single Cu adatom on Au(111) with both in-plane lattice constants reduced by 3% / r²SCAN+rVV10 / shortest distance to an Au atom at the most stable adsorption site: 2.50 angstrom / Δz from the clean surface's topmost atom, at the most stable binding site: 1.85 angstrom / Bader charge at the preferred adsorption site: 0.34 e / absolute Hirshfeld spin moment of the adatom at its most stable site: 0.00 Bohr magnetons / energy of the hcp hollow relative to the fcc hollow: 0.012 eV